DFT results

Compound; Case; Method; Remark; Lowest unoccupied level of the slab (after the step, with any gaseous product gone, relative to vacuum) [eV]
Ge(111):H (1 H per top Ge); etch step (*Ge)GeH2(OH) + HF(g) → *GeH + GeH2F(OH)(g) (HF breaking the last Ge-Ge back bond), 1.25 nm² supercell; HSE06-D3(BJ)//r2SCAN+rVV10; its k-points omit Γ, so the gap may be too wide; -3.05
Si(111), with one H on each top Si atom; etch step (*Si)GeF3 → *SiF + GeF2(g) (GeF2 leaving), 1.15 nm² cell; r2SCAN+rVV10; its k-points omit Γ, so the gap may be too wide; -3.83